First-principles data

| crystal | symmetry | functional | result |
|---|---|---|---|
| BaAuZn2Ga | I4mm, #107 | r2SCAN | absorption cross section per particle volume (C_abs/V) for a small sphere immersed in water, 400 to 700 nm 18 μm²/μm³; absorption cross section per particle volume (C_abs/V) for a small sphere immersed in water, 700 to 1350 nm 4.1 μm²/μm³ |
| Ba2In5As5 | Pnma | r2SCAN+rVV10 | K/G 1.67; longitudinal elastic wave velocity (vl) 3.77 km s⁻¹; transverse sound velocity 2.18 km s⁻¹; average sound velocity 2.41 km s⁻¹; θ_Debye 236 K; minimum lattice thermal conductivity 0.49 W/mK |